Simulation summary

magnesium aluminium oxide spinel, Y on the Mg site (Y_Mg), in the growth that favours it most, with chemical potentials relative to the elements of -1.83 eV for Y and -0.74 eV for Mg by r2SCAN with HSE06 band edges (remark: not checked against measurements) => E_f(q = +1, EF = E_VBM) -3.02 eV, E_f(q = -1, EF = E_VBM) 11.72 eV, defect formation energy E^f for a mid-gap Fermi level 0.57 eV
ordered In0.125Al0.875N (Cm), Li on the Al site (Li_Al), an ordered alloy, on the 2a site with 4 N neighbours at a mean 1.91 Å, with chemical potentials relative to the elements of -0.84 eV for Li and -3.06 eV for Al by r2SCAN with HSE06 band edges (remark: a lower state may be missing; not checked against measurements) => E_f(q = -2, EF = E_VBM) 6.62 eV, defect formation energy E^f for a mid-gap Fermi level 2.09 eV
ordered In0.25Al0.75As (P-43m), Ba on the In site (Ba_In), an ordered alloy, in the growth that favours it most, with chemical potentials relative to the elements of -2.64 eV for Ba and -0.63 eV for In by r2SCAN with HSE06 band edges (remark: not checked against measurements) => E_f(q = +2, EF = E_VBM) 3.00 eV, E_f(q = +1, EF = E_VBM) 2.96 eV, E_f(q = -1, EF = E_VBM) 4.37 eV, defect formation energy E^f for a mid-gap Fermi level 3.30 eV
ordered AlSb0.125As0.875 (F-43m), H on the Sb site (H_Sb), an ordered alloy, in the growth that favours it most, with chemical potentials relative to the elements of -0.71 eV for H and -0.54 eV for Sb by r2SCAN with HSE06 band edges (remark: not checked against measurements) => E_f(q = +2, EF = E_VBM) 1.53 eV, E_f(q = +1, EF = E_VBM) 2.29 eV, E_f(q = 0, EF = E_VBM) 2.84 eV, E_f(q = -1, EF = E_VBM) 4.52 eV, E_f(q = -2, EF = E_VBM) 6.22 eV, defect formation energy E^f for a mid-gap Fermi level 2.84 eV
zinc blende cadmium(II) telluride, In on the Cd site (In_Cd), in the growth that favours it most, with chemical potentials relative to the elements of 0 eV for In and -0.16 eV for Cd by r2SCAN+rVV10 with HSE06 band edges (remark: not checked against measurements) => E_f(q = +1, EF = E_VBM) -0.83 eV, E_f(q = -1, EF = E_VBM) 2.63 eV, defect formation energy E^f for a mid-gap Fermi level -0.05 eV
BiSbTe3 (P2/m), H on the Te site (H_Te), an ordered alloy, on the 2n site with 1 Sb + 2 Bi neighbours at a mean 3.04 Å, in the growth that favours it most, with chemical potentials relative to the elements of -0.71 eV for H and -0.22 eV for Te by r2SCAN+rVV10 with HSE06 band edges (remark: an unsure finite-size correction; a lower state may be missing; not checked against measurements) => E_f(q = +1, EF = E_VBM) 1.89 eV, defect formation energy E^f for a mid-gap Fermi level 2.19 eV
HfO2 (hafnium dioxide) (P42/nmc), In on the Hf site (In_Hf), with the pure elements as reservoirs by HSE06 (remark: a hybrid suits this metal reservoir poorly; not checked against measurements) => E_f(q = +1, EF = E_VBM) 6.26 eV
2H-WSe2 (P63/mmc), Pd on W's site, in the growth that favours it most, with chemical potentials relative to the elements of -0.55 eV for Pd and -1.41 eV for W by r2SCAN+rVV10 with HSE06 band edges (remark: not checked against measurements) => E_f(q = +1, EF = E_VBM) 2.55 eV, E_f(q = 0, EF = E_VBM) 2.79 eV, E_f(q = -1, EF = E_VBM) 3.57 eV, E_f(q = -2, EF = E_VBM) 4.95 eV, defect formation energy E^f for a mid-gap Fermi level 2.79 eV
C-type yttrium(III) oxide, Co interstitial (Co_i), in the growth that favours it most, with chemical potentials relative to the elements of 0 eV for Co by r2SCAN with HSE06 band edges (remark: a lower state may be missing; an unsure finite-size correction; not checked against measurements) => E_f(q = +4, EF = E_VBM) -4.63 eV, E_f(q = +3, EF = E_VBM) -4.32 eV
stibnite antimony(III) sulfide, As on the S site (As_S), on the 4c site with 3 Sb neighbours at a mean 2.72 Å, in the growth that favours it most, with chemical potentials relative to the elements of -0.06 eV for As and -0.53 eV for S by r2SCAN+rVV10 with HSE06 band edges (remark: an unsure finite-size correction; not checked against measurements) => E_f(q = +5, EF = E_VBM) -2.19 eV
ordered Mg0.25Zn0.75Se (P-43m), Al on the Zn site (Al_Zn), an ordered alloy, in the growth that favours it most, with chemical potentials relative to the elements of -0.07 eV for Al and 0 eV for Zn by r2SCAN with HSE06 band edges (remark: not checked against measurements) => E_f(q = +1, EF = E_VBM) -1.74 eV, E_f(q = -1, EF = E_VBM) 4.30 eV, defect formation energy E^f for a mid-gap Fermi level -0.42 eV
Aurivillius-phase SrBi2Ta2O9 (Cmc21), In on Bi's site, in the growth that favours it most, with chemical potentials relative to the elements of -2.98 eV for In and -1.73 eV for Bi by r2SCAN with HSE06 band edges (remark: a lower state may be missing; not checked against measurements) => E_f(q = -1, EF = E_VBM) 4.55 eV, E_f(q = -2, EF = E_VBM) 7.79 eV
Al7BN8 (Cm), Pb on the Al site (Pb_Al), an ordered alloy, on the 4b site with 4 N neighbours at a mean 1.90 Å, in the growth that favours it most, with chemical potentials relative to the elements of 0 eV for Pb and -2.23 eV for Al by r2SCAN with HSE06 band edges (remark: the host itself is unstable; the chemical potentials are unsure; not checked against measurements) => E_f(q = +1, EF = E_VBM) 1.55 eV, E_f(q = 0, EF = E_VBM) 4.74 eV, E_f(q = -1, EF = E_VBM) 8.23 eV, E_f(q = -2, EF = E_VBM) 13.37 eV, E_f(q = -3, EF = E_VBM) 18.50 eV, defect formation energy E^f for a mid-gap Fermi level 4.09 eV
rock salt lead sulphide, B on the Pb site (B_Pb), in the growth that favours it most, with chemical potentials relative to the elements of -0.24 eV for B and -0.54 eV for Pb by r2SCAN+rVV10 with HSE06 band edges (remark: not checked against measurements) => E_f(q = +1, EF = E_VBM) 0.78 eV, defect formation energy E^f for a mid-gap Fermi level 1.18 eV
2H-molybdenum(IV) telluride (P63/mmc), Pb on the Mo site (Pb_Mo), in the growth that favours it most, with chemical potentials relative to the elements of -0.97 eV for Pb and -0.92 eV for Mo by r2SCAN+rVV10 with HSE06 band edges (remark: not checked against measurements) => E_f(q = +1, EF = E_VBM) 3.50 eV, E_f(q = 0, EF = E_VBM) 3.84 eV, E_f(q = -1, EF = E_VBM) 4.61 eV, E_f(q = -2, EF = E_VBM) 5.68 eV, defect formation energy E^f for a mid-gap Fermi level 3.84 eV
ordered In0.5Al0.5P (P-4m2), Ni on the Al site (Ni_Al), in the growth that favours it most, with chemical potentials relative to the elements of -0.66 eV for Ni and -1.19 eV for Al by r2SCAN with HSE06 band edges (remark: an unsure finite-size correction; not checked against measurements) => E_f(q = -3, EF = E_VBM) 6.81 eV